{"formula": "TiN(100) (clean surface)", "case": "dicobalt hexacarbonyl tert-butylacetylene adsorbed on a full inhibitor layer of butanethiol (bound by BuSH → C4H9S* + ½ H2; 5.6 per nm²), in-plane cell area 1.78 nm², pressure of the gas 10 Pa", "xc": "transition-state theory on rev-vdW-DF2//r2SCAN+rVV10", "remark": "not checked against measurements; its electronic state is in doubt; the reference layer relaxed to a lower form; with estimated vibrations", "log10 of the equilibrium fractional coverage by the intact molecule, ignoring reactions (250 °C)": -11.0}
{"formula": "amorphous SiO₂ with 4.1 OH/nm²", "case": "H2O adsorbed on a full inhibitor layer of trimethoxy(phenyl)silane (bound by SiPh(OMe)3 + H* → SiC8H11O2* + CH4O; 2.1 per nm²), in-plane cell area 1.45 nm², pressure of the gas 10 Pa", "xc": "transition-state theory on optB88-vdW//r2SCAN+rVV10", "remark": "r2SCAN+rVV10 missed its lab check on layers' densities and losses; one patch of a glass that a learned potential made; the slab has a lower form", "log10 of the equilibrium fractional coverage by the intact molecule, ignoring reactions (250 °C)": -5.6}